- Zn8S6TeSe (Pm, no. 6): r2SCAN+D3(BJ)-ATM enthalpy of formation -0.9 eV atom⁻¹
- Sc2AlGaN4 (C2/m, no. 12), biaxially strained by -1.2% in the (001) plane: r²SCAN static ε_r 35
- In2GaF5 (I4mm, no. 107), under uniaxial strain of +2% in the [110] direction: G0W0+BSE RI at 589 nm (incl. excitons) 1.893
- Cr6AlGe (Pm-3, no. 200): r2SCAN+rVV10 electronic density of states near the Fermi level (within about 0.2 eV) 0.707 states/eV per atom
- TiCo3B (Pm-3m, no. 221), at the lattice parameters of ZrCo3B: LDA electronic density of states near the Fermi level (within about 0.2 eV) 0.338 states/eV per atom, maximum atom-resolved spin moment 0.000 μ_B
- ZnInF6 (R-3, no. 148): HSE06 theoretical E_g 0.0 eV
- Mg2V2O7 (C2/m, no. 12): SCAN+rVV10 enthalpy of formation -2.9 eV atom⁻¹ [experimental value: Mg2V2O7 (phase not stated): formation enthalpy = -2834.5 kJ/mol (298 K)]
- Au2SbSe (Cm, no. 8): HSE06 cell volume per atom 22 Å^3/atom